Computed values

Calculations on V_O+H near the interface of Al₂O₃ and As-terminated In₀.₅Ga₀.₅As(001) (depth 5.2 Å into a-Al₂O₃ above interface 1, the upper In₀.₅Ga₀.₅As(001) face with As termination) with r²SCAN (remark: one site in one model; shallow levels aren't counted) yield a charge state stable throughout the band gap of In₀.₅Ga₀.₅As of 1 e.